With DFT (PBE), we obtain for titanium orthosilicate (F-43m) (+0.75% equibiaxial strain in (001)) a theoretical density of 1.843 g/cm^3, a mean NN distance of 1.664 Å, a minimum first-shell coordination distance d_min of Ti of 1.812 Å, a longest Ti bond length in the first coordination shell of 1.812 Å and an out-of-plane strain ε⊥ for the (001) orientation of -1.125 %.

With r2SCAN meta-GGA, we obtain for LuTa3O9 (P21/m) (-2.25% equibiaxial strain in (100)) a lattice parameter a of 5.287 Å, a unit-cell parameter b of 7.254 Å, a c-axis lattice parameter of 8.044 Å, a theoretical density of 9.284 g/cm^3, a mean NN distance of 1.951 Å and a minimum first-shell coordination distance d_min of Lu of 2.276 Å.

With HSE06 hybrid DFT, we obtain for ordered HgS0.6Se0.4 (I-4m2) (lattice fixed to that of Cd5S3Se2) a computed minimum direct energy gap of 0.190 eV.

With DFT (PBE), we obtain for Ti4CrBi2 (I4/mcm) a maximum spin magnetic moment on a single atom of 0.000 μ_B.

With r2SCANh, we obtain for GeSb2Se4 (R3m) a computed minimum direct energy gap of 0.461 eV.

With r2SCAN+rVV10, we obtain for ordered ReS1.5Se0.5 (Cm) a computed Eg of 0.00 eV.

Calculations on a 2D sheet of germanium selenide with r2SCAN+rVV10 yield an ionisation energy of 4.91 eV.

Calculations on MgZnO2 (Pmc21) (-1% uniaxial strain along [100]) with DFT (PBEsol) yield a lowest zone-centre optic mode frequency (negative when imaginary) of 93.53 cm^-1.